Relaxed structures from a DFT study of cyclo[C(CH3)(SiCl3)CHCHCHCH] adsorbed on Si-terminated ZrSi2(021) (axes c < a < b)

They can include metastable forms and reference structures, such as a clean host or a free molecule. Learned potentials proposed many of the starting structures, and made any amorphous part.

A slab (C6Cl3H7Si61Zr30), relaxed in rev-vdW-DF2 with the first 50 atoms held:
107
Lattice="12.395 0 0 -1.3933 12.3164 0 0 0 27.5" pbc="T T F"
Si 7.082 2.377 6
Si 4.324 4.841 6
Si 1.566 7.304 6
Si 11.204 9.767 6
Si 8.446 12.23 6
Si 2.045 2.289 6.352
Si 11.682 4.753 6.352
Si 8.925 7.216 6.352
Si 6.167 9.679 6.352
Si 3.409 12.143 6.352
Zr 0.223 0.25 7.045
Zr 9.861 2.713 7.045
Zr 7.103 5.177 7.045
Zr 4.345 7.64 7.045
Zr 1.588 10.103 7.045
Zr 7.454 0.019 7.301
Zr 4.696 2.482 7.301
Zr 1.939 4.946 7.301
Zr -0.819 7.409 7.301
Zr 8.818 9.872 7.301
Si 2.875 0.443 7.993
Si 0.117 2.906 7.993
Si 9.754 5.369 7.993
Si 6.997 7.833 7.993
Si 4.239 10.296 7.993
Si 10.233 0.355 8.345
Si 7.476 2.818 8.345
Si 4.718 5.282 8.345
Si 1.96 7.745 8.345
Si -0.797 10.208 8.345
Si 5.992 1.158 9.291
Si 3.235 3.621 9.291
Si 0.477 6.085 9.291
Si 10.114 8.548 9.291
Si 7.357 11.011 9.291
Si 0.956 1.07 9.642
Si 10.593 3.533 9.642
Si 7.835 5.997 9.642
Si 5.078 8.46 9.642
Si 2.32 10.923 9.642
Zr 8.771 1.494 10.335
Zr 6.014 3.957 10.335
Zr 3.256 6.421 10.335
Zr 0.499 8.884 10.335
Zr 10.136 11.347 10.335
Zr 3.607 1.263 10.591
Zr 0.849 3.726 10.591
Zr 10.487 6.189 10.591
Zr 7.729 8.653 10.591
Zr 4.971 11.116 10.591
Si 8.7 4.158 11.243
Si 5.912 6.647 11.246
Si 11.43 1.698 11.277
Si 3.158 9.089 11.275
Si 0.396 11.547 11.273
Si 6.385 1.578 11.634
Si 3.605 4.058 11.633
Si 0.889 6.54 11.667
Si 10.537 9.022 11.665
Si 7.761 11.469 11.665
Si 2.141 2.42 12.586
Si 11.814 4.9 12.59
Si 9.075 7.386 12.587
Si 6.298 9.821 12.589
Si 3.531 12.256 12.59
Si 6.742 4.774 12.874
Si 1.202 9.657 13.021
Si 10.82 12.132 13.029
Si 9.461 2.29 13.096
Si 3.966 7.19 13.11
Zr 4.813 2.619 13.561
Zr 7.618 0.21 13.671
Zr 2.109 5.127 13.669
Zr -0.64 7.605 13.653
Zr 8.989 10.067 13.654
Zr 9.409 5.007 13.801
Zr 6.676 7.431 13.822
Zr 2.513 0.038 13.87
Zr -0.254 2.515 13.873
Zr 3.894 9.887 13.874
Si 7.412 3.055 14.43
Si 4.953 5.246 14.441
Si -0.651 10.372 14.534
Si 10.374 0.518 14.568
Si 2.091 7.92 14.562
Si 5.089 0.156 14.929
Si 2.336 2.603 14.923
Si -0.423 5.089 14.927
Si 9.238 7.552 14.927
Si 6.468 10.001 14.922
C 6.166 5.374 16.03
H 6.757 6.33 15.977
C 7.235 4.197 16.071
H 8.233 4.632 16.32
H 3.392 4.865 16.804
H 3.713 6.614 16.996
C 6.761 3.35 17.215
H 7.19 2.37 17.43
C 5.428 5.307 17.421
C 3.925 5.616 17.412
C 5.762 3.918 17.905
Cl 5.754 8.454 18.192
H 3.502 5.576 18.428
Cl 8.307 6.37 18.584
Si 6.255 6.509 18.647
H 5.255 3.473 18.762
Cl 5.638 6.11 20.566

A slab (C6Cl3H7Si61Zr30), relaxed in rev-vdW-DF2 with the first 50 atoms held:
107
Lattice="12.395 0 0 -1.3933 12.3164 0 0 0 27.5" pbc="T T F"
Si 7.082 2.377 6
Si 4.324 4.841 6
Si 1.566 7.304 6
Si 11.204 9.767 6
Si 8.446 12.23 6
Si 2.045 2.289 6.352
Si 11.682 4.753 6.352
Si 8.925 7.216 6.352
Si 6.167 9.679 6.352
Si 3.409 12.143 6.352
Zr 0.223 0.25 7.045
Zr 9.861 2.713 7.045
Zr 7.103 5.177 7.045
Zr 4.345 7.64 7.045
Zr 1.588 10.103 7.045
Zr 7.454 0.019 7.301
Zr 4.696 2.482 7.301
Zr 1.939 4.946 7.301
Zr -0.819 7.409 7.301
Zr 8.818 9.872 7.301
Si 2.875 0.443 7.993
Si 0.117 2.906 7.993
Si 9.754 5.369 7.993
Si 6.997 7.833 7.993
Si 4.239 10.296 7.993
Si 10.233 0.355 8.345
Si 7.476 2.818 8.345
Si 4.718 5.282 8.345
Si 1.96 7.745 8.345
Si -0.797 10.208 8.345
Si 5.992 1.158 9.291
Si 3.235 3.621 9.291
Si 0.477 6.085 9.291
Si 10.114 8.548 9.291
Si 7.357 11.011 9.291
Si 0.956 1.07 9.642
Si 10.593 3.533 9.642
Si 7.835 5.997 9.642
Si 5.078 8.46 9.642
Si 2.32 10.923 9.642
Zr 8.771 1.494 10.335
Zr 6.014 3.957 10.335
Zr 3.256 6.421 10.335
Zr 0.499 8.884 10.335
Zr 10.136 11.347 10.335
Zr 3.607 1.263 10.591
Zr 0.849 3.726 10.591
Zr 10.487 6.189 10.591
Zr 7.729 8.653 10.591
Zr 4.971 11.116 10.591
Si 5.943 6.622 11.242
Si 3.154 9.111 11.245
Si 11.427 1.693 11.273
Si 8.674 4.16 11.276
Si 0.401 11.551 11.277
Si 3.627 4.04 11.634
Si 0.848 6.521 11.634
Si 6.396 1.615 11.665
Si 10.526 9.001 11.667
Si 7.779 11.484 11.664
Si 2.167 2.402 12.59
Si 11.779 4.883 12.585
Si 9.052 7.362 12.592
Si 6.317 9.848 12.587
Si 3.54 12.284 12.588
Si 3.983 7.24 12.867
Si 9.456 2.278 13.029
Si 10.839 12.117 13.024
Si 6.704 4.753 13.093
Si 1.21 9.65 13.112
Zr 2.057 5.082 13.563
Zr 7.625 0.214 13.652
Zr 4.861 2.672 13.671
Zr -0.65 7.59 13.672
Zr 8.995 10.066 13.652
Zr 6.643 7.47 13.812
Zr 3.918 9.896 13.82
Zr 2.529 0.033 13.874
Zr -0.244 2.499 13.869
Zr 9.384 4.978 13.873
Si 4.658 5.513 14.416
Si 10.38 0.517 14.535
Si 2.206 7.703 14.453
Si 7.617 2.981 14.568
Si -0.663 10.378 14.567
Si 5.105 0.148 14.921
Si 2.331 2.618 14.93
Si -0.422 5.063 14.922
Si 9.213 7.552 14.928
Si 6.48 10.023 14.926
C 4.563 6.702 16.029
C 3.446 7.836 16.025
H 4.006 8.811 15.973
H 5.558 7.191 16.203
H 0.742 7.117 16.874
H 0.92 8.888 17.038
C 4.208 5.87 17.223
H 4.714 4.928 17.444
C 2.748 7.734 17.437
C 1.223 7.917 17.46
C 3.204 6.388 17.941
Cl 2.845 10.91 18.147
H 0.831 7.857 18.487
Cl 5.559 9.025 18.503
Si 3.505 9.019 18.621
H 2.767 5.934 18.832
Cl 2.967 8.613 20.563

A slab (C6Cl3H7Si61Zr30), relaxed in rev-vdW-DF2 with the first 50 atoms held:
107
Lattice="12.395 0 0 -1.3933 12.3164 0 0 0 27.5" pbc="T T F"
Si 7.082 2.377 6
Si 4.324 4.841 6
Si 1.566 7.304 6
Si 11.204 9.767 6
Si 8.446 12.23 6
Si 2.045 2.289 6.352
Si 11.682 4.753 6.352
Si 8.925 7.216 6.352
Si 6.167 9.679 6.352
Si 3.409 12.143 6.352
Zr 0.223 0.25 7.045
Zr 9.861 2.713 7.045
Zr 7.103 5.177 7.045
Zr 4.345 7.64 7.045
Zr 1.588 10.103 7.045
Zr 7.454 0.019 7.301
Zr 4.696 2.482 7.301
Zr 1.939 4.946 7.301
Zr -0.819 7.409 7.301
Zr 8.818 9.872 7.301
Si 2.875 0.443 7.993
Si 0.117 2.906 7.993
Si 9.754 5.369 7.993
Si 6.997 7.833 7.993
Si 4.239 10.296 7.993
Si 10.233 0.355 8.345
Si 7.476 2.818 8.345
Si 4.718 5.282 8.345
Si 1.96 7.745 8.345
Si -0.797 10.208 8.345
Si 5.992 1.158 9.291
Si 3.235 3.621 9.291
Si 0.477 6.085 9.291
Si 10.114 8.548 9.291
Si 7.357 11.011 9.291
Si 0.956 1.07 9.642
Si 10.593 3.533 9.642
Si 7.835 5.997 9.642
Si 5.078 8.46 9.642
Si 2.32 10.923 9.642
Zr 8.771 1.494 10.335
Zr 6.014 3.957 10.335
Zr 3.256 6.421 10.335
Zr 0.499 8.884 10.335
Zr 10.136 11.347 10.335
Zr 3.607 1.263 10.591
Zr 0.849 3.726 10.591
Zr 10.487 6.189 10.591
Zr 7.729 8.653 10.591
Zr 4.971 11.116 10.591
Si 11.447 1.695 11.278
Si 8.671 4.177 11.269
Si 5.92 6.622 11.278
Si 3.157 9.084 11.275
Si 0.396 11.555 11.279
Si 6.374 1.601 11.623
Si 7.755 11.438 11.629
Si 3.643 4.082 11.658
Si 0.896 6.552 11.662
Si 10.525 9.011 11.664
Si 2.178 2.44 12.585
Si 11.829 4.911 12.582
Si 9.061 7.37 12.588
Si 6.297 9.806 12.592
Si 3.522 12.283 12.587
Si 9.484 2.3 12.958
Si 3.964 7.201 13.023
Si 1.194 9.675 13.024
Si 6.717 4.761 13.079
Si 10.853 12.138 13.085
Zr 7.582 0.165 13.54
Zr 4.879 2.677 13.633
Zr 2.123 5.147 13.652
Zr -0.636 7.615 13.652
Zr 8.992 10.076 13.657
Zr -0.215 2.539 13.85
Zr 9.432 5.002 13.82
Zr 2.526 0.06 13.865
Zr 6.653 7.437 13.872
Zr 3.889 9.902 13.873
Si 7.656 2.83 14.445
Si 10.191 0.569 14.478
Si 2.117 7.92 14.532
Si 4.863 5.455 14.561
Si -0.635 10.375 14.566
Si 5.12 0.175 14.921
Si 2.389 2.632 14.908
Si -0.413 5.103 14.912
Si 9.23 7.558 14.922
Si 6.477 10.029 14.928
C 9.462 1.162 16.249
C 8.321 2.252 16.233
H 12.082 2.544 16.177
H 12.298 0.743 16.441
H 8.994 0.209 16.558
H 7.399 1.813 16.663
C 11.957 1.688 16.888
C 8.836 3.338 17.119
C 10.492 1.651 17.331
H 8.292 4.274 17.27
H 0.251 1.943 17.71
C 9.992 3.02 17.715
Cl 9.527 10.9 18.18
H 10.548 3.662 18.401
Si 10.328 0.459 18.793
Cl 8.379 0.349 19.423
Cl 11.5 1.043 20.377

A slab (C6Cl3H7Si61Zr30), relaxed in rev-vdW-DF2 with the first 50 atoms held:
107
Lattice="12.395 0 0 -1.3933 12.3164 0 0 0 27.5" pbc="T T F"
Si 7.082 2.377 6
Si 4.324 4.841 6
Si 1.566 7.304 6
Si 11.204 9.767 6
Si 8.446 12.23 6
Si 2.045 2.289 6.352
Si 11.682 4.753 6.352
Si 8.925 7.216 6.352
Si 6.167 9.679 6.352
Si 3.409 12.143 6.352
Zr 0.223 0.25 7.045
Zr 9.861 2.713 7.045
Zr 7.103 5.177 7.045
Zr 4.345 7.64 7.045
Zr 1.588 10.103 7.045
Zr 7.454 0.019 7.301
Zr 4.696 2.482 7.301
Zr 1.939 4.946 7.301
Zr -0.819 7.409 7.301
Zr 8.818 9.872 7.301
Si 2.875 0.443 7.993
Si 0.117 2.906 7.993
Si 9.754 5.369 7.993
Si 6.997 7.833 7.993
Si 4.239 10.296 7.993
Si 10.233 0.355 8.345
Si 7.476 2.818 8.345
Si 4.718 5.282 8.345
Si 1.96 7.745 8.345
Si -0.797 10.208 8.345
Si 5.992 1.158 9.291
Si 3.235 3.621 9.291
Si 0.477 6.085 9.291
Si 10.114 8.548 9.291
Si 7.357 11.011 9.291
Si 0.956 1.07 9.642
Si 10.593 3.533 9.642
Si 7.835 5.997 9.642
Si 5.078 8.46 9.642
Si 2.32 10.923 9.642
Zr 8.771 1.494 10.335
Zr 6.014 3.957 10.335
Zr 3.256 6.421 10.335
Zr 0.499 8.884 10.335
Zr 10.136 11.347 10.335
Zr 3.607 1.263 10.591
Zr 0.849 3.726 10.591
Zr 10.487 6.189 10.591
Zr 7.729 8.653 10.591
Zr 4.971 11.116 10.591
Si 11.429 1.694 11.271
Si 8.679 4.154 11.265
Si 5.926 6.62 11.263
Si 3.166 9.074 11.285
Si 0.401 11.554 11.263
Si 6.412 1.62 11.66
Si 3.65 4.075 11.656
Si 0.874 6.524 11.651
Si 10.519 9.007 11.653
Si 7.767 11.475 11.663
Si 2.183 2.444 12.595
Si 11.806 4.893 12.574
Si 9.055 7.367 12.595
Si 6.301 9.833 12.596
Si 3.549 12.301 12.592
Si 9.478 2.283 13.011
Si 6.745 4.737 12.982
Si 3.975 7.197 13.041
Si 1.158 9.754 12.967
Si 10.831 12.14 13.007
Zr 4.885 2.683 13.644
Zr 2.125 5.11 13.638
Zr -0.651 7.63 13.645
Zr 9.002 10.073 13.639
Zr 7.637 0.218 13.659
Zr 2.519 0.073 13.85
Zr -0.228 2.516 13.867
Zr 9.41 4.985 13.861
Zr 6.655 7.442 13.86
Zr 3.877 9.922 13.879
Si 10.385 0.537 14.534
Si 7.637 2.994 14.531
Si 4.945 5.388 14.503
Si 2.034 7.834 14.512
Si -0.654 10.404 14.545
Si 5.096 0.189 14.925
Si 2.353 2.632 14.937
Si -0.416 5.087 14.899
Si 9.235 7.559 14.93
Si 6.48 10.01 14.928
C 2.959 8.949 16.011
H 4.024 9.336 15.993
H 3.676 6.856 16.24
C 2.798 7.505 16.36
H 1.83 10.736 16.825
C 2.023 9.667 16.901
H 0.106 6.527 17.135
H 1.361 5.336 17.575
C 1.998 7.429 17.656
C 0.947 6.325 17.816
C 1.475 8.828 17.804
H 0.749 9.105 18.57
Cl 4.123 5.292 18.824
H 0.547 6.296 18.841
Cl 4.864 8.533 18.809
Si 3.335 7.179 19.008
Cl 2.509 7.388 20.876
